{"compound": "Si6C5Ge", "space_group": "Pmm2, no. 25", "method": "PBE", "density of states within about 0.4 eV of the Fermi energy [states/eV per atom]": 0.078}
{"compound": "NbSn2S4Se2", "space_group": "P3m1, no. 156", "system": "neutral native Sn interstitial, periodic cell with 36 atoms", "method": "PBE+D3(BJ)", "maximum atomic displacement in the host lattice [angstrom]": 0.380}
{"compound": "Ta5NbN6 (10-10) surface", "space_group": "P-62m, no. 189", "system": "thickness t = 4.5 Å", "method": "PBEsol", "nearest-neighbor distance averaged over all atoms [angstrom]": 1.998, "film thickness t from the outermost nuclear positions [angstrom]": 3.437, "shortest interatomic distance d_min [angstrom]": 1.982}
{"compound": "AuCu3-type LaPd3 (111) surface", "system": "thickness t = 12.2 Å", "method": "r2SCAN", "work function φ [eV]": 3.55}
{"compound": "ordered AlAs0.5Sb0.5 (11-20) surface", "space_group": "R3m, no. 160", "system": "thickness t = 4.2 Å", "method": "PBE+D3", "calculated minimum direct energy gap [eV]": 1.895}
{"compound": "CoFe (010) surface", "space_group": "Cmmm, no. 65", "system": "thickness t = 8.0 Å", "method": "EAM (force field)", "surface energy σ [J m-2]": 1.78}
{"compound": "ordered TiGe0.5Si1.5 (100) surface", "space_group": "C2, no. 5", "system": "thickness t = 8.5 Å", "method": "PBE", "nearest-neighbor distance averaged over all atoms [angstrom]": 2.558, "film thickness t from the outermost nuclear positions [angstrom]": 6.580, "shortest interatomic distance d_min [angstrom]": 2.507}
{"compound": "lonsdaleite (C)", "space_group": "P6_3/mmc, no. 194", "system": "(10-11) face, film thickness: 16.4 Å, termination: H", "experimental value": "bulk C (diamond): smallest direct gap = 7.3 eV (E0' transition)", "method": "optB88-vdW", "remark": "doubtful", "calculated minimum direct energy gap [eV]": 3.689}
{"compound": "TiSnO4", "space_group": "I-4m2", "system": "(100) surface, 7.8 Å film", "method": "HSE06", "valence band maximum below the vacuum level [eV]": 8.21}
{"compound": "ordered CdSe0.75S0.25", "space_group": "P-43m, no. 215", "system": "neutral Cd vacancy, vs. pure elements, 32 atoms/cell", "method": "PBE", "defect formation enthalpy ΔH_f [eV]": 3.48}
{"compound": "Ni3Pd5Ag2Cu2In4", "space_group": "Cm", "method": "r2SCAN", "volume [Å³ per atom]": 15.2}
{"compound": "fluorite-type CoSi2", "system": "Ga substitutional on Si, substituted fraction x = 1/16", "method": "r2SCAN+SOC", "substitutional energy [eV]": 0.77}